DFT (r2SCAN) predicts that Sr3Au4Zn7 (C2/m, no. 12) has a states at the Fermi level per eV per atom of its element (Sr 4d) of 0.56, a states at the Fermi level per eV per atom of its element (Au 5d) of 0.051 and a states at the Fermi level per eV per atom of its element (Zn 3d) of 0.005.

r²SCAN+rVV10 predicts that C13H10N2O2 (P-1, no. 2) has an electron effective mass of 12.00 electron masses.